First-principles data

Task: estimate the HSE06@PBE result for C1 O4 Si1 in P6̄m2, no. 187.
Answer: theoretical minimum direct band gap 7.437 eV

Task: estimate the PBEsol+D3 result for MgZnO2 in I41/amd (+1% uniaxial strain along [100], other dimensions held).
Answer: E(ε) − E(0) 0.947 meV/atom and longitudinal stress in uniaxial tension (+) or compression (−) 3.031 GPa